Simulation summary

Mo₄Co₃ (space group P6/mmm, no. 191) by r²SCAN → ΔEf 0.12 eV per atom
TlHgAuS₂ (space group P2/c, no. 13) by r2SCAN+rVV10 → NN Au–S separation 2.32 Å, NN Hg–S separation 2.59 Å, NN Tl–S separation 3.10 Å
Au₆SiBi₂ (space group Fm3̄m, no. 225) by r²SCAN (remark: elastically unstable) → mass per unit volume 14.6 g/cm^3
Zr₂IrPt₅ (space group Pbam, no. 55) by r²SCAN → ΔEf -1.06 eV per atom
Li₃Sc₂USe₆ (space group C2/m, no. 12) by r2SCAN shifted to the HSE06 gap → static refractive index n(0) 2.92, ion-clamped dielectric constant 8.50, index of refraction n for 589 nm light 2.24, long-wavelength birefringence 0.605, Δn at 589 nm 0.553, E_onset (direct absorption, α = 1/μm) 0.97 eV
RaSr₄Ti₅O₁₅ (space group P4/mmm, no. 123) by r²SCAN → energy separation between the two highest valence bands 0.00 eV
LaYCu (space group I4mm) by r²SCAN → modulus of rigidity 21.7 GPa, Young modulus 56.4 GPa, Poisson's ratio ν 0.30, mass per unit volume 5.90 g/cm^3, inverse volume compressibility 46.2 GPa, universal elastic anisotropy (AU) 0.20
AgSn2SbTe4 (space group P2/m) by r2SCAN+rVV10 → ρλ product along the least favorable axis 78.5 ×10⁻¹⁶ Ω m²